Calculated properties

bare amorphous HfO2, recoil ejection of O from the surface, kick along the outward normal to the O atom, which has 3 O-Hf bonds to the surface and lies 1.21 Å below the highest atom, 1.19 nm² cell at 0 K by r²SCAN molecular dynamics (remark: not checked against measurements; a learned potential made the glass) => estimated outward kinetic energy of the ejected O atom after a recoil of 11.13 eV 0.07 eV, estimated outward kinetic energy of the ejected O atom after a recoil of 13.82 eV 3.38 eV